Computed values

- interstitial-type O defect near the boundary of a SiO2 layer on Si3N4, d = 5.5 Å from interface 1 into a-SiO2, bonding: 2 Si (q = 0), 2 Si (q = -2): DFT-HSE06 (remark: one site in one model; a metastable level; not converged with the cell's size; its depth differs with its charge; this method missed its lab check) ε(-1/-2) − E_VBM, a-Si3N4 1.58 eV, depth of the (-1/-2) defect level below the conduction band edge of amorphous Si3N4 2.86 eV, ε(-1/-2) − E_VBM, a-SiO2 3.97 eV, depth of the (-1/-2) defect level below the conduction band edge of amorphous SiO2 3.50 eV